Calculated properties

ordered AlTe<sub>0.5</sub>Se<sub>0.5</sub> (R3m, no. 160) / revPBE / calculated band gap: 0.91 eV
ZnSiN2 (R3m) / HSE06@PBE / calculated band gap: 2.20 eV
Sr2ZrPbO6 (P4/mmm) / HSE06 hybrid DFT / calculated band gap: 1.75 eV
ordered Mg<sub>0.5</sub>Hg<sub>0.5</sub>Se (P3m1, no. 156), -1.5% uniaxial strain along [1-100] / GW (G₀W₀@PBE) / calculated band gap: 0.79 eV
ordered TaW<sub>0.5</sub>Mo<sub>0.5</sub>Al<sub>6</sub> (Pmmm, no. 47) / r2SCAN meta-GGA / calculated band gap: 0.00 eV
Pt2Te3 (R-3m) / PBE+D3(BJ) / calculated band gap: 0.00 eV
BiSbSeTe<sub>2</sub>, two-dimensional structure / GGA-PBEsol / calculated band gap: 0.66 eV
tin selenide (SnSe), two-dimensional structure / HSE06@PBE / calculated band gap: 1.33 eV
W-Cu-Al compound WCuAl<sub>4</sub> (Cmme, no. 67) / r²SCAN+SOC / calculated band gap: 0.00 eV
ordered Hf<sub>0.5</sub>Ti<sub>0.5</sub>O<sub>2</sub> (P-4m2, no. 115), on the lattice of HfSnO4 / RPBE / calculated band gap: 2.13 eV [experiment: Hf0.5Ti0.5O2 (orthorhombic, Pbcn): optical gap 3.42 eV (film, annealed, indirect allowed transition, XPS Hf:Ti 0.38:0.62, optical absorption)]
4H-Ge (P6<sub>3</sub>/mmc, no. 194) / r2SCAN meta-GGA / calculated band gap: 0.23 eV
lead mercury zinc telluride (PbHg<sub>2</sub>ZnTe<sub>4</sub>) (Aem2, no. 39) / HSE06@PBE / calculated band gap: 0.91 eV